Computed values

Pb<sub>3</sub>ZrNb<sub>2</sub>O<sub>9</sub> (No. 65), in the unit cell of Pb<sub>3</sub>ZrTi<sub>2</sub>O<sub>9</sub> | r2SCAN | DOS near E<sub>F</sub> (about ±0.4 eV): 0.295 states/eV per atom
Ta<sub>5</sub>MoN<sub>6</sub> (No. 25) | revTPSS | DOS near E<sub>F</sub> (about ±0.4 eV): 0.192 states/eV per atom